Simulation summary

formula, symmetry, system, theory, remark, result
gas-phase dissociative electron attachment e⁻ + RuMe4 → RuMe3⁻ + CH3, -, -, r2SCAN-D4//ωB97X-D3(BJ), not checked against measurements, thermochemical threshold energy at 0 K 1.80 eV
Ir(111) (clean surface), -, "Cl atom (in Cl2Si; bonded to Si, and to Ir of the surface) of reacted SiHCl3 (split into Cl2Si (on Ir), H (on Ir) and Cl (on Ir)), coverage 0.98 per nm²", PBEsol ΔSCF on r2SCAN+rVV10 geometries, "its lab check passed, but had no case like this; other products may be lower", "core-level Cl 2p3/2 binding energy (from the Fermi level, calibrated to one measured line) 198.89 eV"
neutral Ge–Si bond hydrolysis in Ge(SiH3)(OH)2–SiH3 (SiGe cluster model) in water, -, "3 further explicit waters, in pure water, associative path", ωB97M-V/SMD//B3LYP-D4, this method missed its lab check, electronic energy of the product complex relative to the separated reactants -52.8 kJ/mol
OH-terminated amorphous Al2O3 (7.2 OH nm⁻²), -, "reaction O-H* + MoO2Cl2 → O-MoO2Cl* + HCl at a full inhibitor layer of ethanol (bound by EtOH + OH* → C2H5O* + H2O; 5.4 per nm²), 1.11 nm² cell", ωB97M-V//r2SCAN+rVV10, not checked against measurements; one patch of a glass that a learned potential made; the slab has a lower form, transition-state energy (relative to the separated reactants) -0.41 eV; activation barrier (from the adsorbed state) 0.58 eV; reaction energy (from the separated reactants to the adsorbed products) -0.52 eV; reaction energy (from the separated reactants to the separated products) -0.66 eV
gas-phase reaction HfBr(NMe2)3 → Hf(NMe2)3 + Br, -, -, ωB97M-V//PBE0-D3(BJ), not checked against measurements, bond dissociation enthalpy at 298 K 477.9 kJ/mol; Gibbs energy of reaction at 298 K and 1 bar 436 kJ/mol; Gibbs energy of reaction at 500 K and 1 bar 406 kJ/mol; Gibbs energy of reaction at 700 K and 1 bar 377 kJ/mol
the reaction Si2H6* + Cl* → SiH3SiH2* + HCl* on Si-terminated tetragonal WSi2(112), -, -, harmonic transition-state theory on rev-vdW-DF2, "this method missed its lab check on barriers; a lower path, on which other bonds change too, may exist", "log10 of the forward rate constant in s⁻¹ (200 °C, per site at unit coverages) -2.0; log10 of the forward rate constant in s⁻¹ (300 °C, per site at unit coverages) 0.4; log10 of the forward rate constant in s⁻¹ (400 °C, per site at unit coverages) 2.1; log10 of the backward rate constant in s⁻¹ (300 °C, per site at unit coverages) 5.1"
clean AlN(0001)-2×2 with Al adatoms, -, "reaction N2H4(g) → N2H3* + H* (dissociative adsorption; N2H3 goes to the Al rest atom and H to the Al adatom) at an adatom and the nearest rest atom (bare Al and bare Al), 1.00 nm² cell", transition-state theory on rev-vdW-DF2//r2SCAN+rVV10, r2SCAN+rVV10 missed its lab check on barriers, "log10 of the rate constant of crossing the barrier in s⁻¹ (from the adsorbed state, 1100 °C) 11.7; log10 of the rate constant of crossing the barrier in s⁻¹ (from the adsorbed state, 1350 °C) 12.0; log10 of the rate constant of crossing the barrier in s⁻¹ (from the adsorbed state, 1600 °C) 12.2"
the gas-phase dissociative ionization e⁻ + TiCl3(NCO) → TiCl3⁺ + NCO + 2 e⁻, -, -, ωB97M-V//ωB97X-D3(BJ), not checked against measurements, thermochemical threshold energy at 0 K 12.93 eV
a free-standing (110) film of 8 cation layers cut from polar orthorhombic (Pca21) ZrO2, -, "polar axis c, with 3 × (O replaced by 2 F) on each face per 37 Å² cell", r2SCAN+rVV10, not checked against measurements; it may have no barrier to the lower form; only metastable, surface stress along the cell's 5.08 Å edge (positive if tensile) -0.61 N/m; surface stress perpendicular to the cell's 5.08 Å edge (positive if tensile) -2.02 N/m; magnitude of the shear surface stress along the cell's 5.08 Å edge 0.23 N/m
B-Nb2O5, C2/c, "carbon substituting for oxygen (CO), on the 8f site with 2 Nb neighbours at a mean 1.94 Å", HSE06, the host's gap is unsure, transition level above valence band (+1/-2) 3.35 eV; transition level below conduction band (+1/-2) 0.82 eV
non-crystalline In–Ga–Zn oxide with [In]:[Ga]:[Zn] = 4:1:1, -, "O atom (bonded to 2 In and 1 Ga at 1.82 to 2.17 Å), defect-free, quenched sample 3", r2SCAN, such values missed their lab check; a learned potential made the glass, quadrupole coupling C_Q of ¹⁷O 5.20 MHz; field-gradient asymmetry η 0.36
the asymmetric 46.4° grain boundary (12 -11 5)/(16 -3 -5) (Σ29) in fcc Al, -, -, PBEsol, not checked against measurements; a lower structure may exist; sensitive to the k-points, grain boundary energy 0.53 J/m²